{"compound": "β-Si₃N₄(0001) with 6.0 Si-H and 6.0 NH per nm²", "system": "etch step (*N)2(*NH)SiH + HF(g) → (*N)2(*NH)SiF + H2(g) (HF replacing H), 1.50 nm² cell", "method": "transition-state theory on HSE06-D3(BJ)//r²SCAN+rVV10 with a CCSD(T) cluster correction", "remark": "r2SCAN+rVV10 missed its lab check on barriers", "log10 of the rate of crossing the barrier in s⁻¹ (from the gas at 1 Torr, per free site, 25 °C)": -21.0, "log10 of the rate of crossing the barrier in s⁻¹ (from the gas at 1 Torr, per free site, 250 °C)": -10.8, "log10 of the rate of crossing the barrier in s⁻¹ (from the gas at 1 Torr, per free site, 600 °C)": -5.4, "log10 of the rate constant of crossing the barrier in s⁻¹ (from the adsorbed state, 25 °C)": -17.6, "log10 of the rate constant of crossing the barrier in s⁻¹ (from the adsorbed state, 250 °C)": -4.7, "log10 of the rate constant of crossing the barrier in s⁻¹ (from the adsorbed state, 600 °C)": 2.2}
{"compound": "zinc-blende GaAs", "space_group": "F-43m", "system": "As on Ga's site next to Be on Ga's site, charge 0, Cs symmetry, atom: the defect's Be, with 4 As as neighbours", "method": "r2SCAN", "on-site force constant (stiffest axis, with all other atoms held) [eV/Å²]": 7.23, "on-site force constant (middle axis, with all other atoms held) [eV/Å²]": 7.07, "on-site force constant (softest axis, with all other atoms held) [eV/Å²]": 6.22}
{"compound": "Ge dangling bond (backed by two Ge and one Si) with added SH near the interface of SiO2 on relaxed Si0.25Ge0.75(001)", "system": "0.5 Å into the Si0.25Ge0.75 from interface 2", "method": "r2SCAN", "remark": "one site in one model; one charge is only metastable; a lower structure may be missing; the passivant also bonds to other atoms; its depth differs with its charge; the same calculation in HSE06 missed its lab check", "transition level above valence band of Si0.25Ge0.75 (+2/0) [eV]": -0.87}
{"compound": "wurtzite aluminum nitride", "space_group": "P6₃mc", "system": "H–Hf defect pair (Hᵢ–Hf_Al), charge +1, spin 1/2, about Cs symmetry, nucleus: H with 2 Al at 2.00 to 2.01 Å, 4 N at 2.04 to 2.29 Å and 1 Hf at 2.08 Å, part of the defect and with the most spin", "method": "PBEsol on HSE06 geometries", "remark": "this charge is never the stable one", "isotropic ¹H hyperfine coupling a [MHz]": 876, "axial ¹H hyperfine coupling b (A∥ = a + 2b) [MHz]": 3.36, "net spin on the atom (in its Voronoi cell) [electrons]": 0.445}
{"compound": "germanium-I", "system": "S–C defect pair (S_Ge–C_Ge), at the measured lattice, charge 0, C3v symmetry, local vibrational mode: the 2nd highest of 2", "method": "PBEsol", "harmonic wavenumber (64-site cell, one k-point) [cm-1]": 296}
{"compound": "CoAl", "space_group": "Pm-3m", "system": "randomly placed interstitial C atoms, 11.8 per 100 lattice sites, begun with parallel moments, atoms at rest, averaged over directions, two spin channels in parallel", "method": "r²SCAN + Kubo-Greenwood on PBEsol geometries", "remark": "not checked against measurements; spin mixing could raise it; a cell changed shape, which a film might not allow; not fully relaxed; this functional tends to overestimate metals' moments", "residual resistivity [μΩ cm]": 169, "residual resistivity per defect concentration [μΩ cm per % of sites]": 14}
{"compound": "interstitial H in the near-interface region of the HfO₂/GaN(0001) system", "system": "1.0 Å into the amorphous HfO2 from interface 1, the Ga face, (0001), of GaN against HfO2, bonded to 1 O at charge +1, bonded to 2 Hf at charge -1", "method": "HISS", "remark": "one site in one model; one charge is only metastable; the H stays a proton, with its electrons on the stack's own atoms; the same calculation in HSE06 missed its lab check", "transition level above valence band of GaN (+1/0) [eV]": 4.37}
{"compound": "Si₀.₅Ge₀.₅(100)-(2×1) with one Cl per dimer atom", "system": "etch step (*Ge)2(*SiCl)GeCl + Cl(g) → Ge-Cl-Si, with the radical bridging the two atoms whose bond has parted (Cl• breaking the Ge-Si dimer bond, from the Ge side), at a site where one Ge atom starts bonded to Cl at 2.16, Ge at 2.44, Ge at 2.45, Si at 2.47 Å, 1.22 nm² cell", "method": "RPBE//r²SCAN+rVV10", "remark": "not checked against measurements; its electronic state is in doubt; one random arrangement of the alloy; other bonds change too; without the halogen atom's spin-orbit coupling", "reaction energy (from the separated reactants to the product) [eV]": -0.69}